DFT results

gas-phase reaction SiH3(CH2Ph) → SiH2 + toluene by transition-state theory on ωB97M(2)//PBE0-D3(BJ) (remark: not checked against measurements) -> log10 of the high-pressure rate constant in s⁻¹ (200 °C) -18.9, log10 of the high-pressure rate constant in s⁻¹ (300 °C) -13.2, log10 of the high-pressure rate constant in s⁻¹ (400 °C) -9.2
gas-phase reaction BH2(NiPr2) → BH2(NHiPr) + propene by transition-state theory on ωB97M(2)//PBE0-D3(BJ) (remark: not checked against measurements) -> log10 of the high-pressure rate constant in s⁻¹ (200 °C) -24.6, log10 of the high-pressure rate constant in s⁻¹ (300 °C) -17.7, log10 of the high-pressure rate constant in s⁻¹ (400 °C) -12.9
gas-phase reaction Sn(NEtMe)2 → Sn(NHMe)(NEtMe) + C2H4 by transition-state theory on r2SCAN-D4//PBE0-D3(BJ) (remark: not checked against measurements) -> log10 of the high-pressure rate constant in s⁻¹ (200 °C) -14.7, log10 of the high-pressure rate constant in s⁻¹ (300 °C) -9.7, log10 of the high-pressure rate constant in s⁻¹ (400 °C) -6.2
gas-phase reaction SiF3(O2CH) → SiHF3 + CO2 by transition-state theory on ωB97M(2)//PBE0-D3(BJ) (remark: not checked against measurements) -> log10 of the high-pressure rate constant in s⁻¹ (200 °C) -13.4, log10 of the high-pressure rate constant in s⁻¹ (300 °C) -8.8, log10 of the high-pressure rate constant in s⁻¹ (400 °C) -5.5
gas-phase reaction SnCl3(NHtBu) → SnCl3(NH2) + Me2C=CH2 by transition-state theory on r2SCAN-D4//PBE0-D3(BJ) (remark: not checked against measurements) -> log10 of the high-pressure rate constant in s⁻¹ (200 °C) -12.3, log10 of the high-pressure rate constant in s⁻¹ (300 °C) -7.6, log10 of the high-pressure rate constant in s⁻¹ (400 °C) -4.4
gas-phase reaction Ge(OtBu)2 → Ge(OH)(OtBu) + Me2C=CH2 by transition-state theory on CCSD(T)//PBE0-D3(BJ) (remark: not checked against measurements) -> log10 of the high-pressure rate constant in s⁻¹ (200 °C) -12.9, log10 of the high-pressure rate constant in s⁻¹ (300 °C) -8.3, log10 of the high-pressure rate constant in s⁻¹ (400 °C) -5.0
gas-phase reaction BiH2(iBu) → BiH + isobutane by transition-state theory on ωB97M(2)//PBE0-D3(BJ) (remark: not checked against measurements; the products need a change of spin) -> log10 of the high-pressure rate constant in s⁻¹ (200 °C) -2.9, log10 of the high-pressure rate constant in s⁻¹ (300 °C) -0.1, log10 of the high-pressure rate constant in s⁻¹ (400 °C) 2.0
gas-phase reaction Al(NMe2)3 → AlH(NMe2)2 + MeN=CH2 by transition-state theory on ωB97M(2)//PBE0-D3(BJ) (remark: not checked against measurements) -> log10 of the high-pressure rate constant in s⁻¹ (200 °C) -6.8, log10 of the high-pressure rate constant in s⁻¹ (300 °C) -3.2, log10 of the high-pressure rate constant in s⁻¹ (400 °C) -0.7